First-principles data

tetragonal Nb2CrRu intermetallic (P4/mmm), (110) slab, 6.6 Å film by PBEsol → net magnetic moment μ 0.27 Bohr magnetons per atom